1. the gas-phase ion-pair formation e⁻ + ScH2(NH2) → ScH(NH2)⁺ (rearranged) + H⁻ + e⁻: PBE0-D3(BJ)//ωB97X-D3(BJ) (remark: not checked against measurements; a ground state's spin is unsure) thermochemical threshold energy at 0 K 8.65 eV
2. gas-phase dissociative electron attachment e⁻ + GaH2(SMe) → GaH(SMe) + H⁻: B2GP-PLYP-D3(BJ)//ωB97X-D3(BJ) (remark: not checked against measurements) thermochemical threshold energy at 0 K 2.78 eV
3. formation of the AlF2⁺/Cl⁻ ion pair in electron collisions with free AlF2Cl molecules: r²SCAN-D4//ωB97X-D3(BJ) (remark: not checked against measurements) thermochemical threshold energy at 0 K 10.13 eV
4. dissociative electron ionisation of an isolated RuO2Br2 molecule into RuO2Br⁺, atomic bromine and 2 outgoing electrons: PBE0-D3(BJ)//ωB97X-D3(BJ) (remark: not checked against measurements; a ground state's spin is unsure) thermochemical threshold energy at 0 K 12.15 eV
5. gas-phase dissociative electron attachment e⁻ + HNEtMe → CH2NHMe⁻ + CH3, parent molecule: ethylmethylamine: CCSD(T)//ωB97X-D3(BJ) (remark: not checked against measurements) thermochemical threshold energy at 0 K 3.88 eV
6. gas-phase dissociative electron attachment e⁻ + AlMe2I → AlMe2 + I⁻: r²SCAN-D4//ωB97X-D3(BJ) (remark: not checked against measurements) thermochemical threshold energy at 0 K 0.70 eV
7. gas-phase dissociative electron attachment e⁻ + SiMe2(tBu) → SiMe2 + tBu⁻: PBE0-D3(BJ)//ωB97X-D3(BJ) (remark: not checked against measurements) thermochemical threshold energy at 0 K 2.57 eV
8. dissociative electron capture by gaseous YOCl to give YCl⁻ and atomic oxygen: CCSD(T)//ωB97X-D3(BJ) (remark: not checked against measurements) thermochemical threshold energy at 0 K 5.93 eV
9. dissociative ionization of gaseous S(OH) to S + OH⁺ + 2 e⁻ by electron impact: ωB97M-V//ωB97X-D3(BJ) (remark: not checked against measurements) thermochemical threshold energy at 0 K 16.35 eV
10. gas-phase ion-pair formation e⁻ + Mo(NtBu)Br → Mo(NtBu)⁺ + Br⁻ + e⁻: ωB97M-V//ωB97X-D3(BJ) (remark: not checked against measurements) thermochemical threshold energy at 0 K 7.07 eV
11. gas-phase dissociative ionization e⁻ + WCpH → WH + Cp⁺ + 2 e⁻: CCSD(T)//ωB97X-D3(BJ) (remark: not checked against measurements) thermochemical threshold energy at 0 K 12.55 eV
12. formation of the AlCl(OH)⁺/Cl⁻ ion pair in electron collisions with free AlCl2(OH) molecules: CCSD(T)//ωB97X-D3(BJ) (remark: not checked against measurements) thermochemical threshold energy at 0 K 9.06 eV